First-principles data

compound	system	functional	d(Cl–Zr) of the new bond in the product [Å]
β-ZrF4(-111)	ligand transfer F* + SiCl2(CH3)2 → Cl* + SiFCl(CH3)2, which hands Cl to a top Zr atom (originally bonded to 6 F), 1.80 nm² cell	r2SCAN+rVV10	2.33